Computed values

Ba2PtCu (R3m) by rev-vdW-DF2 => E_f -0.47 eV per atom
monoclinic Ba7ZnSn12O32 (Cm, #8) by r²SCANh => E_f -2.19 eV per atom
tetragonal AgCd2AlS4 (I-42m, #121) by r²SCAN+rVV10 => E_f -0.84 eV per atom
cubic Sr4Ga6O12Se (I-43m, #217) by r2SCAN meta-GGA => E_f -2.41 eV per atom
monoclinic BaSeF (C2/m, #12) by r²SCAN+rVV10 => E_f -2.95 eV per atom
monoclinic Sn4SCl6 (Cm, #8) by r²SCAN+rVV10 => E_f -1.06 eV per atom
Mn2FeCo (F-43m) by r2SCAN meta-GGA => E_f 0.04 eV per atom
rhombohedral BiSb3Te6 (R-3m, #166) by r²SCAN+D4 => E_f -0.17 eV per atom